DFT results

According to DFT (PBEsol), tetragonal KNaMgGeO4 [No. 82] has a position of the strongest Raman peak above 50 cm⁻¹ of 738 cm^-1, a scattering efficiency S of the strongest band at Raman shifts above 50 cm⁻¹ of 76.1 10⁻⁹ per cm and steradian, a combined scattering efficiency of all Raman peaks above 50 cm⁻¹ (longitudinal optical phonons omitted) of 163.4 10⁻⁹ per cm and steradian, a Raman peak area ratio A_strongest/A_total for non-LO modes above 50 cm⁻¹ of 47 % and a highest Γ-point phonon frequency without LO–TO splitting of 738 cm^-1. According to r2SCAN, for the best-conducting or the mean polarisation, tetragonal ordered Ba0.5Sr0.5Ni2P2 [No. 123] (remark: above a zero of ε1 at 1.96 eV that is too damped to count) has a lowest plasmon resonance energy (max-conductivity or avg. polarization) of 13.39 eV. According to r2SCAN meta-GGA, tetragonal SrPd2Zn2 [No. 139] has a ρ_ph(300 K) along the best-conducting direction (r2SCAN) of 8.91 micro-ohm cm, a resistivity anisotropy ρ_max/ρ_min (r2SCAN) of 3.41, a r2SCAN electron-phonon resistivity at 77 K in the Ziman approximation of 2.35 micro-ohm cm, a r2SCAN phonon-limited TCR at room temperature of 0.347 % per K, an electron transport lifetime τ_tr at room temperature (Drude model, r2SCAN) of 19.3 fs and a Drude plasma frequency calculated with r2SCAN of 4.66 eV. At the r2SCAN+rVV10 level, tetragonal SrBiI [No. 129] shows an average volume per atom of 35 Å^3/atom.